First-principles data

Crystal & Symmetry & Case & Theory & Remark & Result \\
\hline
francium cadmium iodide FrCdI$_{3}$ & C2/m & (001) facet, d$_{slab}$ = 12.2 Å & HISS+SOC & - & VBM depth below vacuum 6.6 eV \\
rubidium cadmium nickel fluoride Rb$_{2}$CdNiF$_{6}$ & Fm$\bar{3}$m & - & LMBJ & not the ground state & largest local magnetic moment (spin contribution) 1.883 μ_B \\